Calculated properties

formula & case & method & remark & electronic energy change of the reaction, ΔE [eV] & ΔG at 200 °C with each gas at 1 bar [eV] & ΔG at 300 °C with each gas at 1 bar [eV] & ΔG at 400 °C with each gas at 1 bar [eV] \\
\hline
the reaction Ni(CH2CHCH2)Cp(g) + 2 SiH3Cl(g) → NiSi(s) + CpH(g) + CH3CHCH2(g) + SiCl2(g) + 2 H2(g) & - & optB88-vdW//rev-vdW-DF2 & this method missed its lab check, putting depositions too far uphill & -0.74 & -1.99 & -2.25 & -2.52 \\
the reaction Ta(CH3)3Cl2(g) + H2(g) + NH3(g) → TaN(s) + 3 CH4(g) + 2 HCl(g) & - & RPBE//rev-vdW-DF2 & this method missed its lab check, putting depositions too far uphill & -2.23 & -3.12 & -3.29 & -3.46 \\
net deposition reaction WCl$_5$ (g) + 5⁄2 SiH$_4$ (g) -> W (s) + 5⁄2 SiCl$_2$ (g) + 5 H$_2$ (g) & - & r2SCAN+rVV10//rev-vdW-DF2 & this method missed its lab check, putting depositions too far uphill & 0.97 & -1.73 & -2.23 & -2.74 \\
reaction 7 Al(CH3CH(CH2)CH3)3(g) + RuF5(g) → RuAl2(s) + 5 Al(CH3CH(CH2)CH3)2F(g) + 11 CH3C(CH2)CH3(g) + 11/2 H2(g) & - & optB88-vdW//rev-vdW-DF2 & this method missed its lab check, putting depositions too far uphill & -5.51 & -16.75 & -18.77 & -20.79 \\
the reaction MoO2Br2(g) + 5 SiH2I2(g) → MoSi2(s) + SiBr2(g) + 2 SiO(g) + 5/2 H2(g) + 5 HI(g) + 5 I(g) & - & rev-vdW-DF2 & this method missed its lab check, putting depositions too far uphill & 13.52 & 8.01 & 6.93 & 5.86 \\
reaction Mo(PhMe)2(g) + 20 CH3CH(CH3)OH(g) → Mo(s) + 20 CH3C(CH3)O(g) + 14 CH4(g) & - & r2SCAN+rVV10//rev-vdW-DF2 & this method missed its lab check, putting depositions too far uphill & 0.05 & -12.72 & -14.98 & -17.23 \\
reaction of one gaseous Pt(CH$_3$)$_2$(CO)$_2$ with one gaseous O$_2$ to give solid platinum plus 4 gaseous CO and 3 gaseous H$_2$ & - & optB88-vdW//rev-vdW-DF2 & this method missed its lab check, putting depositions too far uphill & -0.31 & -4.04 & -4.67 & -5.30 \\
net deposition reaction 5Ti(CH$_3$)Cl$_3$(g) + 18SiH$_4$(g) = Ti$_5$Si$_3$(s) + 15SiH$_3$Cl(g) + 11H$_2$(g) + 5CH$_4$(g) & - & optB88-vdW//rev-vdW-DF2 & this method missed its lab check, putting depositions too far uphill & -2.22 & -5.82 & -6.61 & -7.43 \\
reaction 3 Ni(iPr-amd)2(g) + AlCl3(g) + 3/2 H2(g) → Ni3Al(s) + 3 HiPr-amd(g) + 3 CH3CHCH2(g) + 3 CH3CCH(g) + 3 CH3CN(g) + 3 HCl(g) + 3 NH3(g) & HiPr-amd: N,N'-diisopropylacetamidine, iPr-amd: N,N'-diisopropylacetamidinate & rev-vdW-DF2 & this method missed its lab check, putting depositions too far uphill & 9.57 & -1.87 & -4.05 & -6.20 \\
reaction Mo5Si3(s) + MoBr4(g) → 2 Mo3Si(s) + SiBr4(g) & - & r2SCAN+rVV10//rev-vdW-DF2 & this method missed its lab check, putting depositions too far uphill & -1.17 & -0.96 & -0.91 & -0.87 \\
reaction Ru(C6H6)(chd)(g) + AlH(CH3)2(g) → RuAl(s) + 2 C6H6(g) + 1/2 H2(g) + 2 CH4(g) & chd: 1,3-cyclohexadiene & rev-vdW-DF2 & this method missed its lab check, putting depositions too far uphill & -4.09 & -5.40 & -5.67 & -5.93 \\
reaction W((CH3)3CN)2(N(CH3)2)2(g) + 5/2 SiH3Cl(g) → WSi2(s) + 2 CH3C(CH2)CH3(g) + 2 CH3NCH2(g) + 1/2 SiCl2(g) + 2 H2(g) + 3/2 HCl(g) + 2 NH3(g) & - & r2SCAN+rVV10//rev-vdW-DF2 & this method missed its lab check, putting depositions too far uphill & 3.45 & -1.25 & -2.17 & -3.08 \\